First-principles data

Compound	Symmetry	System	Functional	Remark	Result
Ag2YLaSr2Se6	Cm	on the lattice of Sr2YLuAg2Se6	DFT (PBEsol)	-	lowest optical phonon at the zone centre (negative if imaginary) 26.70 cm⁻¹
NiIrLa2	R3m	-	r²SCAN+D3(BJ)	-	formation energy -0.43 eV/atom
PbLi2GeSe4	I-42m	-	PET-OMat-S (machine-learned potential)	-	formation energy -0.74 eV/atom
V2Zn3O8	P-1	-	r2SCAN meta-GGA	-	formation energy -2.13 eV/atom
Au2Mo	C2/c	-	SOGGA	-	volume 16.0 Å³/atom
MoWSn2S8	P3m1	-	mTASK	doubtful: the gap is so narrow that the bands may be crossed or inverted	calculated smallest direct gap 1.017 eV
Sr2BN2Cl	R-3m	on the lattice of Sr2BN2Br	HSE06 hybrid DFT	-	calculated band gap 3.35 eV
ordered In0.5Al0.5Se	C2/c	-	HSE06 hybrid DFT	-	highest zone-centre vibration of the computed cell 425.0 cm⁻¹
SnMgCuAgTe4	I-4	-1% uniaxial strain along [001]	DFT (PBEsol)	-	volume 30.9 Å³/atom
Hf2GaN	P63/mmc	+1.5% uniaxial strain along [1-100]	HSE06 hybrid DFT	-	volume 15.5 Å³/atom
Zr5Ir	Cmmm	on the lattice of Nb5Ir	DFT (PBEsol)	-	density of states within about 0.2 eV of the Fermi level 1.124 states/eV per atom
MgAg2SiS4	I-42m	at 4 GPa	r²SCAN+D3(BJ)	without LO-TO splitting	highest zone-center phonon 541 cm-1
Sr4GeTe5	I4/mmm	-	PET-OMat-S (machine-learned potential)	-	volume 36.2 Å³/atom
TaNbMoRh	P4mm	-	HSE06 hybrid DFT	-	formation energy -0.40 eV/atom
B1 TaC	-	-	LAK	-	density of states within about 0.2 eV of the Fermi level 0.297 states/eV per atom; mean Fermi velocity 10.16 10⁵ m/s
In2Ag3Ni	P-3m1	-	PET-OMat-S (machine-learned potential)	-	formation energy 0.01 eV/atom